First-principles data

S-site Cl (site 1 of 4) in Cr5CsS8 (#12) (x_Cl = 12.5%) was studied in PBEsol (remark: not the ground state; doubtful: the moment doesn't fit the electron count, so bands are partly filled on this k-mesh), where its M_tot per cell equals 15.02 μB and its largest single-site spin moment (m_max) equals 2.913 μB.
Within PBEsol, KInCl3 (R-3) is found to have a bulk modulus K of 19 GPa.
Within r²SCAN, the (100) CuAl2-type NiTa2 surface (film thickness 6.2 Å) is found to have a surface energy of 3.04 J m⁻².
Vanadium-site Mo (site 1 of 2) in tavorite-type LiPVO4F (x_Mo = 16.7%) was studied in HSE12s (remark: doubtful: differences from other cells or methods may come from unequal k-meshes, smearings or other settings), where its largest single-site spin moment (m_max) equals 1.975 μB.
Se-site S (site 1 of 4) in MoNbTi2Se8 (#1) (1 of 32 replaced) was studied in rVV10, where its mean density of states in a window of roughly ±0.4 eV centred on EF equals 0.574 states/eV per atom.
Within HSEsol, Mo2RuTe4 (P-1) is found to have a theoretical energy band gap of 0.50 eV.
Within HSE06, Au-site Cu (next to 11 Au and 1 Ir) in Au8Ir (#139) (x_Cu = 6.25%) is found to have a mean density of states in a window of roughly ±0.4 eV centred on EF of 0.384 states/eV per atom.
Within r²SCAN, Bi4Pb8IBr3 (#166) is found to have a density of 8.311 g cm⁻³, a mean nearest-neighbor separation of 3.236 Å, a lattice parameter along the a axis of 9.358 Å, a unit-cell edge length c of 22.61 Å, an average distance from I to its 6 nearest neighbors of 3.426 Å and an average distance from Br to its 6 nearest neighbors of 3.388 Å.